BiI3 in the solid state, 2-formula-unit primitive cell of the layered R-3 crystal
functional: PBE0-D4//rev-vdW-DF2
remark: the same calculation in rev-vdW-DF2 missed its lab check on differences between like compounds; melting and decomposition are ignored
vapour pressure at 25 °C expressed as log₁₀(p/Pa): -13.4
vapour pressure at 300 °C expressed as log₁₀(p/Pa): 0.0
vapour pressure at 350 °C expressed as log₁₀(p/Pa): 1.2
vapour pressure at 400 °C expressed as log₁₀(p/Pa): 2.1
sublimation temperature T_sub at a vapour pressure of 1 mmHg: 672 K

reaction star-C4* → CCC* + C* on Al/Rh-terminated RhAl(110), star-C4: three bare carbon atoms around a fourth
functional: rev-vdW-DF2
carbon–carbon distance in the transition structure (bond being broken): 2.17 Å
imaginary frequency of the transition state (magnitude, rigid slab): 349 cm-1
transition-state net Bader charge of the adsorbate: -2.10 e
ΔZPE‡ (forward): -0.05 eV